[DFT (r2SCAN)] Al2O3 (R-3c, rhombohedral), cleavage along the (10-11) plane, corundum structure, cleaved between layers 0.44 Å apart, both surfaces O-terminated: cleavage stress σ at an opening of 1.05 Å (unrelaxed) = 38.5 GPa, cleavage stress σ at an opening of 1.4 Å (unrelaxed) = 25.9 GPa, cleavage stress σ at an opening of 1.9 Å (unrelaxed) = 13.3 GPa, cleavage stress σ at an opening of 2.6 Å (unrelaxed) = 4.87 GPa, cleavage stress σ at an opening of 3.6 Å (unrelaxed) = 1.06 GPa
[DFT (r2SCAN)] Cu (Fm-3m, cubic), cleavage fracture on a (111) plane decorated with Os_Cu substitutional defects, 1 Os per 4 primitive in-plane unit cells (planar density 4.52 × 10¹⁴ cm⁻²), electrically neutral cell, fracture plane between layers initially 2.06 Å apart: cleavage stress σ at an opening of 0.25 Å (unrelaxed) = 22.0 GPa, cleavage stress σ at an opening of 0.45 Å (unrelaxed) = 25.9 GPa, cleavage stress σ at an opening of 0.65 Å (unrelaxed) = 24.6 GPa, cleavage stress σ at an opening of 0.9 Å (unrelaxed) = 20.1 GPa, cleavage stress σ at an opening of 1.4 Å (unrelaxed) = 11.6 GPa, cleavage stress σ at an opening of 2.2 Å (unrelaxed) = 4.17 GPa
[DFT (r2SCAN)] Ru (Fm-3m, cubic), cleavage along the (100) plane, fracture between adjacent planes of atoms initially 1.89 Å apart (remark: r2SCAN probably overstates the clean faces' magnetism): cleavage stress σ at an opening of 0.15 Å (unrelaxed) = 21.6 GPa, cleavage stress σ at an opening of 0.3 Å (unrelaxed) = 35.1 GPa, cleavage stress σ at an opening of 0.45 Å (unrelaxed) = 41.8 GPa, cleavage stress σ at an opening of 0.6 Å (unrelaxed) = 43.5 GPa, cleavage stress σ at an opening of 0.8 Å (unrelaxed) = 41.6 GPa, cleavage stress σ at an opening of 1.05 Å (unrelaxed) = 36.2 GPa
[DFT (r2SCAN)] NbAl3 (I4/mmm, tetragonal), cleavage along the (100) plane, D022 structure, cut between atomic planes 1.92 Å apart, with Nb and Al outermost on both sides: cleavage stress σ at an opening of 0.15 Å (unrelaxed) = 14.2 GPa, cleavage stress σ at an opening of 0.3 Å (unrelaxed) = 23.7 GPa, cleavage stress σ at an opening of 0.45 Å (unrelaxed) = 29.3 GPa, cleavage stress σ at an opening of 0.6 Å (unrelaxed) = 31.5 GPa, cleavage stress σ at an opening of 0.64 Å (unrelaxed) = 31.6 GPa, cleavage stress σ at an opening of 0.8 Å (unrelaxed) = 30.6 GPa
[DFT (r2SCAN)] Ir (Fm-3m, cubic), cleavage along the (310) plane, fracture between adjacent planes of atoms initially 0.61 Å apart: cleavage stress σ at an opening of 0.15 Å (unrelaxed) = 26.1 GPa, cleavage stress σ at an opening of 0.3 Å (unrelaxed) = 38.9 GPa, cleavage stress σ at an opening of 0.45 Å (unrelaxed) = 43.2 GPa, cleavage stress σ at an opening of 0.51 Å (unrelaxed) = 43.5 GPa, cleavage stress σ at an opening of 0.6 Å (unrelaxed) = 42.9 GPa, cleavage stress σ at an opening of 0.8 Å (unrelaxed) = 39.4 GPa
[DFT (r2SCAN)] RuSi (Pm-3m, cubic), cleavage along the (111) plane, cleaved between atomic layers 0.84 Å apart, one surface Ru-terminated and the other Si-terminated: cleavage stress σ at an opening of 0.15 Å (unrelaxed) = 18.8 GPa, cleavage stress σ at an opening of 0.3 Å (unrelaxed) = 28.3 GPa, cleavage stress σ at an opening of 0.45 Å (unrelaxed) = 31.8 GPa, cleavage stress σ at an opening of 0.6 Å (unrelaxed) = 30.5 GPa, cleavage stress σ at an opening of 0.8 Å (unrelaxed) = 26.9 GPa, cleavage stress σ at an opening of 1.05 Å (unrelaxed) = 22.9 GPa
[DFT (r2SCAN)] TiSi2 (Fddd, orthorhombic), cleavage along the (010) plane, C54-type structure, setting with b < a < c, cleavage between layers 1.20 Å apart, mixed Ti/Si termination on both faces: cleavage stress σ at an opening of 1.4 Å (unrelaxed) = 15.2 GPa, cleavage stress σ at an opening of 1.9 Å (unrelaxed) = 7.32 GPa, cleavage stress σ at an opening of 2.6 Å (unrelaxed) = 2.97 GPa, cleavage stress σ at an opening of 3.6 Å (unrelaxed) = 0.86 GPa
[DFT (r2SCAN)] Rh (Fm-3m, cubic), cleavage fracture on a (111) plane decorated with Ge_Rh substitutional defects, 1 Ge per 4 primitive in-plane unit cells (planar density 4.0 × 10¹⁴ cm⁻²), electrically neutral cell, fracture plane between layers initially 2.19 Å apart: cleavage stress σ at an opening of 0.25 Å (unrelaxed) = 26.7 GPa, cleavage stress σ at an opening of 0.45 Å (unrelaxed) = 31.0 GPa, cleavage stress σ at an opening of 0.65 Å (unrelaxed) = 28.9 GPa, cleavage stress σ at an opening of 0.9 Å (unrelaxed) = 23.5 GPa, cleavage stress σ at an opening of 1.4 Å (unrelaxed) = 13.2 GPa, cleavage stress σ at an opening of 2.2 Å (unrelaxed) = 4.37 GPa
[DFT (r2SCAN)] Si (Fd-3m), cleavage through a sheet of As on Si sites in the (100) plane, 1.69 As per nm² or 1 per 4 primitive cells of the plane, neutral cell, cut between atomic planes 1.36 Å apart: cleavage stress σ at an opening of 0.25 Å (unrelaxed) = 19.0 GPa, cleavage stress σ at an opening of 0.45 Å (unrelaxed) = 28.7 GPa, cleavage stress σ at an opening of 0.65 Å (unrelaxed) = 31.4 GPa, cleavage stress σ at an opening of 0.9 Å (unrelaxed) = 26.5 GPa, cleavage stress σ at an opening of 1.4 Å (unrelaxed) = 15.0 GPa, cleavage stress σ at an opening of 2.2 Å (unrelaxed) = 5.03 GPa
[DFT (r2SCAN)] MoSi2 (I4/mmm, tetragonal), cleavage along the (110) plane, C11b-type structure, split across a 2.26 Å interlayer gap, exposing molybdenum and silicon on each face: cleavage stress σ at an opening of 1.05 Å (unrelaxed) = 25.8 GPa, cleavage stress σ at an opening of 1.4 Å (unrelaxed) = 15.5 GPa, cleavage stress σ at an opening of 1.9 Å (unrelaxed) = 6.69 GPa, cleavage stress σ at an opening of 2.6 Å (unrelaxed) = 2.50 GPa, cleavage stress σ at an opening of 3.6 Å (unrelaxed) = 0.69 GPa
[DFT (r2SCAN)] RuAl (Pm-3m, cubic), cleavage along the (111) plane, cleaved between atomic layers 0.86 Å apart, one surface Ru-terminated and the other Al-terminated (remark: r2SCAN probably overstates the clean faces' magnetism): cleavage stress σ at an opening of 0.15 Å (unrelaxed) = 18.5 GPa, cleavage stress σ at an opening of 0.3 Å (unrelaxed) = 29.0 GPa, cleavage stress σ at an opening of 0.45 Å (unrelaxed) = 34.3 GPa, cleavage stress σ at an opening of 0.6 Å (unrelaxed) = 36.3 GPa, cleavage stress σ at an opening of 0.64 Å (unrelaxed) = 36.4 GPa, cleavage stress σ at an opening of 0.8 Å (unrelaxed) = 35.4 GPa
[DFT (PBEsol)] Co (P6_3/mmc, hexagonal), cleavage fracture on a (0001) plane decorated with Fe_Co substitutional defects, 1 Fe per 4 primitive in-plane unit cells (planar density 4.78 × 10¹⁴ cm⁻²), electrically neutral cell, fracture plane between layers initially 1.98 Å apart: cleavage stress σ at an opening of 2.2 Å (unrelaxed) = 6.20 GPa